DFT results

| Compound | Symmetry | Case | Method | Remark | Enthalpy of formation [eV atom⁻¹] | expt. |
|---|---|---|---|---|---|---|
| PdNi7Si8 | Cm | - | r2SCAN meta-GGA | - | -0.5 | - |
| KNbN2 | Fd-3m | - | mBEEF | - | -0.9 | - |
| ScInSe3 | R3m | - | PET-OMAD-S+D3(BJ) (machine-learned potential) | - | -1.1 | - |
| W3GaC2 | P6_3/mmc | - | RPA@r²SCAN | - | 0.1 | - |
| Ta5Cr2 | R-3m | - | PET-OMat-S (machine-learned potential) | - | 0.0 | - |
| TiSn2Pt2S10 | P3m1 | - | mBEEF | doubtful: it includes the strain energy of another functional's geometry | -0.6 | - |
| CsKWBr6 | F-43m | - | GGA-PBEsol | doubtful: a missing or small moment may come from starting with too little spin, or none | -1.2 | - |
| Na2TaNbO6 | Imm2 | - | HSE06 hybrid DFT | - | -2.7 | - |
| Pb3ZnS4 | R-3m | - | DFT-LDA | doubtful: it includes the strain energy of another functional's geometry | -0.6 | - |
| FeV2S6 | C2/m | - | r²SCAN+D3(BJ) | - | -0.8 | - |
| MnCuSn | Pnma | - | r2SCAN meta-GGA | - | 0.1 | - |
| CdZn2SeTe2 | P3m1 | - | PET-OMAD-S (machine-learned potential) | - | -0.4 | - |
| MnHfF6 | R-3 | - | vdW-DF-cx | doubtful: it includes the strain energy of another functional's geometry | -3.3 | - |
| Sc2CI2 | R-3m | initial space group R-3m | RPA@r²SCAN | - | -1.2 | - |
| YV2Ru3 | P4/mmm | - | GGA-PBEsol | - | -0.2 | - |
| BaRhO6Br | P312 | - | AM05 | doubtful: it includes the strain energy of another functional's geometry | -0.8 | - |
| BaYCu2Ga2 | P-3m1 | - | PET-MAD-S 1.6 (machine-learned potential) | - | -0.5 | - |
| CaRuPtSi2 | I-4m2 | - | HSE06 hybrid DFT | doubtful: it includes the strain energy of another functional's geometry | -1.0 | - |
| Nb5Ru | P4/mmm | - | GGA-PBEsol | - | -0.1 | - |
| TiMoCN | R3m | - | GGA-PBEsol | - | -0.8 | - |
| HfVW2O10 | Cm | - | TM | doubtful: it includes the strain energy of another functional's geometry | -2.4 | - |
| BaPb2P2O8 | R3m | - | SevenNet-l3i5+D3(BJ) (machine-learned potential) | - | -2.3 | - |
| InGa2BN4 | R3m | - | r2SCAN meta-GGA | - | -0.3 | - |
| HfZr5C3N3 | Cm | - | GGA-PBEsol | - | -1.3 | - |
| C4H8N2S2 | C2/c | - | rVV10 | - | 0.0 | - |
| Sc2S2Se | R-3m | - | SCAN | doubtful: it includes the strain energy of another functional's geometry | -2.0 | - |
| Ti2AlRuN4 | P-6m2 | - | HSE06 hybrid DFT | - | -0.7 | - |
| ZrPd2In | Fm-3m | - | SevenNet-l3i5 (machine-learned potential) | - | -0.7 | - |
| CdI2-type SnSe2 | - | - | SevenNet-l3i5 (machine-learned potential) | doubtful: it includes the strain energy of another functional's geometry | -0.3 | formation enthalpy = -121.34 kJ/mol, or -0.41919 eV/atom |
| W3As4 | I4/mmm | - | r2SCAN meta-GGA | - | 0.2 | - |
| GdCuO3 | R-3c | - | HSE06 hybrid DFT | doubtful: it includes the strain energy of another functional's geometry | -1.8 | - |
| ScAgNiGa | P-6m2 | - | GGA-PBEsol | - | -0.4 | - |